KSr2InBr6 (space group R3) was studied in r2SCAN+SOC, where its hole effective mass m_h* harmonically averaged over directions equals 5.619 mₑ.
Within DFT-LDA, MgHgF4 (space group P4/mmm) (remark: doubtful) is found to have a hole effective mass m_h* harmonically averaged over directions of 2.567 mₑ.
Within MGGAC, MnZnS2 (space group P-4m2) is found to have a hole effective mass m_h* harmonically averaged over directions of 1.821 mₑ and a maximum spin magnetic moment on a single atom of 4.298 Bohr magnetons.
Within AM05, LiTiPdTl (space group F-43m) is found to have a hole effective mass m_h* harmonically averaged over directions of 0.959 mₑ.
ScGaAl2N4 (space group P3m1) was studied in mBEEF, where its hole effective mass m_h* harmonically averaged over directions equals 0.868 mₑ.
Ba2CaCdC4O12 (space group Pm) was studied in r2SCAN+D4 (remark: doubtful), where its hole effective mass m_h* harmonically averaged over directions equals 2.622 mₑ.
Within r²SCAN, SnGeSi2O8 (space group C2/m) is found to have a hole effective mass m_h* harmonically averaged over directions of 1.328 mₑ, an arithmetic mean of the Voigt and Reuss shear moduli of 160.9 GPa, a modulus of elasticity (Hill average) of 403.1 GPa, a Poisson's ratio ν_H in the Hill approximation of 0.253 and a longitudinal acoustic velocity (polycrystalline average) of 9.274 km s⁻¹.
PTaO4 (space group Amm2) was studied in r2SCAN+D3(BJ)-ATM (remark: doubtful), where its hole effective mass m_h* harmonically averaged over directions equals 1.710 mₑ.
LuIrF6 (space group R-3) was studied in TM (remark: doubtful), where its hole effective mass m_h* harmonically averaged over directions equals 4.439 mₑ.
ScNbO4 (space group C2/m) was studied in DFT-LDA (remark: doubtful), where its hole effective mass m_h* harmonically averaged over directions equals 5.113 mₑ.
Ca2SiTe4 (space group I-42m) was studied in r²SCAN, where its hole effective mass m_h* harmonically averaged over directions equals 1.383 mₑ.
Within r²SCAN, InFeF6 (space group P-1) (remark: doubtful) is found to have a hole effective mass m_h* harmonically averaged over directions of 2.034 mₑ.
Within GGA-PBEsol, Al2CO (space group I-42d) is found to have a hole effective mass m_h* harmonically averaged over directions of 1.272 mₑ, an arithmetic mean of the Voigt and Reuss shear moduli of 77.99 GPa, a modulus of elasticity (Hill average) of 201.2 GPa, a single-crystal elastic constant C11 of 197.4 GPa and a single-crystal elastic constant C12 of 148.3 GPa.
CSbO3 (space group R-3m) was studied in rVV10 (remark: doubtful), where its hole effective mass m_h* harmonically averaged over directions equals 0.909 mₑ.
Within GGA-PBEsol, RbScSnBr6 (space group P312) (remark: doubtful) is found to have a hole effective mass m_h* harmonically averaged over directions of 4.812 mₑ.
SrSc2O4 (space group Ama2) was studied in r2SCAN+rVV10, where its hole effective mass m_h* harmonically averaged over directions equals 4.364 mₑ.